Calculated properties

| Formula | Space group | System | Method | Remark | Result |
|---|---|---|---|---|---|
| NbRuO$_5$ | P$\bar{1}$ | - | r²SCAN | - | calculated band gap 0.9 eV |
| Mo$_2$Ta(01$\bar{1}$2) surface | P$\bar{3}$m1 | - | r²SCAN | - | work function 4.2 eV |
| Sc$_2$B$_2$S(20$\bar{2}$3) surface | P$\bar{6}$m2 | - | r²SCAN | - | surface energy 1.6 J/m² |
| Ga$_3$Co$_3$O$_8$ | R$\bar{3}$m | temperature: 300 | Boltzmann equation in the hybrid HSE06 | - | mean width of the phonons, as a share of their frequency, at 300 K by the Boltzmann equation in HSE06 1.12 %; share of the lattice thermal conductivity that is tunnelling between modes at 300 K by the Boltzmann equation in HSE06 1.45 % |
| NbTa$_3$ | Pm$\bar{3}$n | - | r²SCAN | - | volume 19 Å³ per atom |
| BiLaCa$_4$Te$_4$ | I4/m | - | r²SCAN | - | formation energy -1.8 eV per atom |
| Zn$_7$Mo | Fm$\bar{3}$m | - | r²SCAN | - | phonon-limited resistivity at 300 K along the best direction in r2SCAN 17.24 μΩ cm; ratio of the highest to the lowest resistivity by direction in r2SCAN 1.00; phonon-limited resistivity at 77 K by Ziman's formula in r2SCAN 2.81 μΩ cm; rise of the phonon-limited resistivity with temperature at 300 K in r2SCAN 0.359 % per K; Drude lifetime of the electrons at 300 K in r2SCAN 14.5 fs; plasma energy in r2SCAN 4.42 eV |
| SnRhMn | P6$_3$/mmc | - | r²SCAN | the magnetic order is undecided | magnetic moment 1.4 μB per atom |